compound & symmetry & case & functional & remark & equilibrium activation energy Q for diffusion via Ni vacancies in the Ni-rich limit, measured from its lowest-energy site [eV] & equilibrium activation energy Q for diffusion via Ni vacancies in the Si-rich limit, measured from its lowest-energy site [eV] \\
\hline
Ni$_{3}$Si & Pm$\bar{3}$m & copper impurity atoms dissolved, Δμ$_{i}$ ≤ 0 and vacancy E$_{f}$ ≥ 0 as the only bounds on the rich limits, no limits from other compounds & r2SCAN & this method missed its lab check; this route is in doubt & 2.63 & 2.05 \\
NiSi$_{2}$ & Fm$\bar{3}$m & rhodium impurity atoms dissolved, Δμ$_{i}$ ≤ 0 and vacancy E$_{f}$ ≥ 0 as the only bounds on the rich limits, no limits from other compounds & r2SCAN & this method missed its lab check; this route is in doubt & 6.04 & 5.64 \\